Calculated properties

[PBE+D3] Cl6Cs2LiSb (space group P4/mmm, no. 123), P4/mmm order with 67% unlike pairs: energy relative to the ordered Fm-3m structure = 37.52 meV atom⁻¹